## α-cristobalite SiO2(101) with 4.9 single silanols per nm², band of the Si-O stretch of OH bonded to Si (mixed with the motion of the slab's own bonds; bend of OH bonded to Si; the higher in wavenumber of 2 such; one mode per cell) at the reacting site after the step O-H* + HfCl4 → O-HfCl3* + HCl, 1.6 nm² cell
rev-vdW-DF2 results
remark: not checked against measurements; the product may have lower forms
infrared intensity (per cell, field normal to the surface): 1.4 km/mol

## gas-phase reaction Al(CH3)3 + B(OH)(OSiH3)2 → Al(OB(OSiH3)2)(CH3)2 + CH4, second reactant: a molecular model of boron's hydroxyl; surface modeled: silica
PBE0-D3(BJ)//ωB97X-D3(BJ) results
remark: not checked against measurements
activation enthalpy at 298 K (from separated reactants, singlet path): -21.5 kJ/mol

## Cp adsorbed on Co(0001)
r²SCAN+rVV10//rev-vdW-DF2 results
remark: the same calculation in rev-vdW-DF2 missed its lab check
formation energy (against CH4(g) and H2(g)): 4.96 eV

## Ru(dmpd)2 adsorbed on Ru(0001) precovered with 5.0 H per nm², 1.59 nm² cell, dmpd: 2,4-dimethylpentadienyl
RPBE//rev-vdW-DF2 results
remark: the same calculation in rev-vdW-DF2 missed its lab check on clean surfaces; the search may have missed a lower arrangement of the layer
adsorption energy (negative if bound): 0.95 eV
change in adsorption energy from the clean surface (positive if weaker): 0.03 eV

## single gas-phase pair of neutral Li and Be atoms, lowest-lying state found, unrestricted orbitals
scalar-relativistic LDA results
remark: unlike r2SCAN's
net number of unpaired spins (0.25 Å apart): 1
net number of unpaired spins (1.2 Å apart): 1

## gas-phase reaction ReF3 → ReF2 + F
CCSD(T)//PBE0-D3(BJ) results
bond dissociation enthalpy at 298 K: 425.3 kJ/mol

## gas-phase reaction Ir(Me-amd)(cod) → Ir(Me-amd) + cod, Me-amd: N,N'-dimethylacetamidinato, cod: 1,5-cyclooctadiene
PBE0-D3(BJ) results
shortest Ir-C distance to the leaving ligand in the reactant: 2.086 Å
longest Ir-C distance to the leaving ligand in the reactant: 2.105 Å
total Wiberg-Mayer bond order to the leaving ligand: 2.31
Bader charge on the leaving ligand in the reactant: -0.26 e
electronic dissociation energy to unrelaxed fragments: 653 kJ/mol

## Mg2Ir5ZnB2 in P4/mbm, at the r2SCAN equilibrium geometry
HSE06 hybrid DFT results
mean Fermi velocity: 8.52 ×10⁵ m/s

## gaseous Pt(OH)2, name: dihydroxoplatinum
ωB97X-D3(BJ) results
remark: a ground state's spin is unsure
zero-point energy: 0.690 eV
lowest harmonic wavenumber: 90 cm-1
highest harmonic wavenumber: 3903 cm-1

## AlN(10-10) with full NH2 coverage of the surface Al sites and full H coverage of the surface N sites (one per site), reaction N-AlMe2* + H → N-AlMe* + CH4 (ligand's removal by a hydrogen atom; following N-H* + AlMe3 → N-AlMe2* + CH4; the grafted Al is bonded to one N and one NH2 of the surface), 0.93 nm² surface cell
transition-state theory on r²SCAN+rVV10 results
remark: not checked against measurements
log10 of the rate of crossing the barrier in s⁻¹ (from the gas at 1 Torr, per free site, 100 °C): -3.9
log10 of the rate of crossing the barrier in s⁻¹ (from the gas at 1 Torr, per free site, 200 °C): -1.9
log10 of the rate of crossing the barrier in s⁻¹ (from the gas at 1 Torr, per free site, 300 °C): -0.6
log10 of the rate of crossing the barrier in s⁻¹ (from the gas at 1 Torr, per free site, 400 °C): 0.3
log10 of the rate constant of crossing the barrier in s⁻¹ (from the adsorbed state, 100 °C): 1.0
log10 of the rate constant of crossing the barrier in s⁻¹ (from the adsorbed state, 200 °C): 3.7

## H⁺ release from [In(NH3)3(H2O)3]³⁺ to form [In(NH3)3(OH)(H2O)2]²⁺ in aqueous solution
DLPNO-CCSD(T)/CBS//B3LYP-D4 plus ωB97M-V/SMD solvation with no outer waters and a literature proton hydration energy results
remark: the same calculation in ωB97M-V/SMD missed its lab check; the method's mean absolute error on like measurements is 4.4 log units
pKa at 25 °C: 2.5

## elementary step NH3* + Cl* → NH2* + HCl* on Al/Ni-terminated NiAl(110)
harmonic transition-state theory on RPBE//rev-vdW-DF2 results
log10 of the forward rate constant in s⁻¹ (200 °C, per site at unit coverages): -1.6
log10 of the forward rate constant in s⁻¹ (300 °C, per site at unit coverages): 0.8
log10 of the forward rate constant in s⁻¹ (400 °C, per site at unit coverages): 2.4
log10 of the backward rate constant in s⁻¹ (300 °C, per site at unit coverages): 8.8

## the reaction CHOH* → HCO* + H* on Si-terminated C54-TiSi2(111)
r²SCAN+rVV10//rev-vdW-DF2 results
remark: not checked against measurements
reaction energy (each species adsorbed separately): -0.81 eV

## vanadium trialuminide in I4/mmm, (213) slab, outer planes as cut: V/Al/Al/Al at depths of 0.0/0.4/0.7/1.1 Å, axes: 3.8 × 3.8 × 8.3 Å
RPBE//rev-vdW-DF2 results
remark: not checked against measurements
surface energy (at mid-range chemical potentials): 2.0 J/m2

## cleavage of HCl* to Cl* + H* on Ir(111) with a preadsorbed O adlayer of areal density 5.8 nm⁻², surface cell area 1.03 nm²
harmonic transition-state theory on optB88-vdW//rev-vdW-DF2 results
remark: the same calculation in rev-vdW-DF2 missed its lab check on clean surfaces' barriers; an adsorbed state may be short-lived
log10 of the forward rate constant in s⁻¹ (200 °C): 11.0
log10 of the forward rate constant in s⁻¹ (300 °C): 11.3
log10 of the forward rate constant in s⁻¹ (400 °C): 11.5

## beta-gallium(III) oxide, substitutional Tc on the Ga site, Ga site in a shell of 4 O, mean radius 1.84 Å, charge states +3 and +2 with net moments of 1 μB and 2 μB respectively, the +2 state being metastable
HISS results
remark: such values missed their lab check
emission width at 0 K (electron capture at charge +3): 0.59 eV

## wurtzite Al0.67Sc0.33N with substitutional Ca (4.17% of cations) and substitutional O (4.17% of anions), no applied stress, one SQS realization with cell contents Al30Sc16Ca2N46O2, uniformly poled (one domain)
DFT (PBEsol) results
remark: not checked against measurements
piezoelectric constant e33: 3.09 C/m²
piezoelectric constant e31: -0.83 C/m²
piezoelectric constant e15: -0.24 C/m²
piezoelectric constant e31,f of a clamped film: -3.32 C/m²

## Si(100)-(2×1), with one F on each dimer atom, surface Si atom (bonded to F and 2 Si, and to N of the adsorbate; 1.4 Å below the adsorbate-free surface's top heavy atom) beside reacted pyridine (inserted into a surface Si-Si bond), coverage 0.85 per nm²
r²SCAN+rVV10 results
remark: other products may be lower
bond length Si-F: 1.61 Å
shortest bond length Si-Si: 2.35 Å
longest bond length Si-Si: 2.36 Å
bond length Si-N (to the adsorbate): 1.74 Å

## a-HfO2 on a-InGa3Zn2O8, Ga atom (bonded to 3 O at 1.75 to 1.83 Å and 1 F at 1.92 Å; bonded to the added F; 1.1 Å into the amorphous InGa3Zn2O8 from the interface) at an O vacancy with added F (charge +1; 0.8 Å into the amorphous InGa3Zn2O8 from the interface) in a stack
HSE06 ΔSCF results
remark: atoms' shifts narrowly missed their lab check; one small model of the interface; includes a wider rearrangement of the stack
core-level Ga 2p binding-energy shift (relative to the same atom without the defect): 0.83 eV

## m-ZrO2 (space group P21/c) with substitutional Y at 3.12% and Ga at 3.12% of cation sites plus charge-compensating vacancies at 1.56% of O sites, cell and ions relaxed to zero stress, single Zr30YGaO63 SQS cell
DFT-LDA results
remark: not checked against measurements
energy relative to the polar Pca21 phase: -31.7 meV per formula unit

## amorphous In2O3, In atom (with a share of the trapped electrons; neighbours O at 2.07, 2.12, 2.17 and 2.50 Å; nearest metal In at 2.89 Å; 1.9 Å from the defect) at an O vacancy holding one H (charge -1; as H on metal; the missing O was bonded to 3 In; nearest metals In at 1.4 Å, In at 1.9 Å, In at 2.3 Å, In at 3.1 Å and In at 3.8 Å)
HSE06 on r²SCAN geometries results
remark: such values missed their lab check, which had only other elements; a learned potential made the glass; metals trap two of the electrons, and in HSE06 such forms are almost never as stable as charge +1; the sign means little, as η is near 1
quadrupole coupling C_Q of ¹¹⁵In: -168 MHz
field-gradient asymmetry η: 0.94

## diamond-cubic germanium, Se on a lattice site, expt. lattice, Q = +2
r2SCAN meta-GGA results
Bader charge of Ge (mean over 4 atoms 2.6 Å from the defect's centre): 0.17 e
Bader charge of Ge (mean over 12 atoms 4.0 Å from the defect's centre): 0.00 e

## free-standing HfO2 slab (parent phase: polar orthorhombic Pca21, orientation: (111), cation layers: 3), polar along c, 1×2 lateral cell, O²⁻ excess on the positive face and equal deficit on the negative face, each 1 per 90 Å²
r²SCAN+rVV10 results
remark: not checked against measurements
mean cation Bader charge in cation layer 1 (counted from the polarization's positive face): 2.63 e
mean cation Bader charge in cation layer 2 (counted from the polarization's positive face): 2.66 e
mean cation Bader charge in cation layer 3 (counted from the polarization's positive face): 2.63 e

## N on O's site in amorphous In-Ga-Zn oxide (In:Ga:Zn = 5:1:6), at an O site originally bonded to Zn at 2.02 Å, Zn at 2.03 Å, In at 2.17 Å, In at 2.19 Å, Fermi level at the conduction band minimum, against ½N2 and ½O2
DD-PBE0 results
remark: a learned potential made the glass; not checked against measurements, and a related check on crystals missed; one site in one model
formation energy (charge +1): 5.42 eV
formation energy (charge -1): 4.06 eV

## silicon carbide in F-43m, 30° Shockley partials, Burgers vector 1/6⟨112⟩, line along ⟨110⟩, glide plane (111), core structure: glide set, with its core atoms paired along the line, dipole array with cores 15 Å apart
r2SCAN meta-GGA results
remark: not checked against measurements
shortest Si-C bond (at the Si core): 1.84 Å
longest Si-C bond (at the Si core): 2.00 Å
Si-Si bond length (at the Si core): 2.37 Å

## adsorbate-free Cu(100) surface, ordered monolayer of the phosphonic acid C18H39O3P (R-PO(OH)2 → RPO3* + H2, R = octadecyl), molecules packed at 4.51 per nm², 2 to a cell
optB88-vdW on rev-vdW-DF2 geometries results
remark: not checked against measurements
reaction energy per molecule (from the uncoated surface and the gas, negative if favourable): -3.19 eV

## gaseous NiH(acac), acac: acetylacetonate
ωB97X-D3(BJ) results
dipole moment: 3.61 D

## gas-phase dissociation Rh(Me-amd)(cod)⁻ → Rh(cod) + Me-amd⁻, Me-amd: N,N'-dimethylacetamidinato, cod: 1,5-cyclooctadiene
ωB97M-V//ωB97X-D3(BJ) results
remark: not checked against measurements; the ion is at best metastable
dissociation energy at 0 K: 1.82 eV

## Os2Al3-structured Ru2Al3(110) with 1 O adatom/cell, cell cross-section parallel to the surface: 155 Å²
PBEsol + Boltzmann transport results
remark: the same calculation in r2SCAN missed its lab check on pure metals
diffuseness 1 - p of electron scattering (share of drift momentum lost, 0 if specular): 0.711
added resistivity times thickness per surface of a thick film (averaged over current directions): 35.19 μΩ cm nm
added resistivity times thickness per surface of a thick film (current along [1-10]): 24.14 μΩ cm nm
added resistivity times thickness per surface of a thick film (current along [001]): 46.24 μΩ cm nm
diffuse-scattering cross-section per defect: 49.5 Å²
rise in resistivity times thickness over the clean surface's, scaled to one defect per nm²: 24.49 μΩ cm nm

## the gas-phase dissociation TeOF2 → TeF2 + O
PBE0-D3(BJ)//ωB97X-D3(BJ) results
remark: not checked against measurements
bond dissociation energy at 0 K: 4.26 eV

## Ti substituting for Co at the coincidence interface of Si-terminated CoSi2(111) with Ta-terminated WC-type TaN(0001), 1 solute per 0.86 nm², 7:12 surface unit cell match, twist angle 10.9°, TaN strain -2.2% and -2.2%
RPBE results
remark: not checked against measurements; an idealized interface, with no sites tried inside the TaN
segregation energy from a substitutional site in bulk CoSi2 (negative if bound) (most stable site): -0.90 eV

## HfO2 (polar orthorhombic, Pca2_1) co-doped with Gd on 12.5% and Si on 6.25% of cation sites, with charge-compensating vacancies on 3.12% of the O sublattice, fully relaxed (zero stress), one Hf26Gd4Si2O62 SQS realization, single ferroelectric domain, Voigt axes 1 ∥ long lattice vector and 3 ∥ P counted from fluorite
r²SCAN+rVV10 results
remark: not checked against measurements; the polar phase is strongly distorted
piezoelectric constant e31: -5.61 C/m²
piezoelectric constant e32: -4.20 C/m²
piezoelectric constant e15: -0.08 C/m²
piezoelectric constant e24: 0.60 C/m²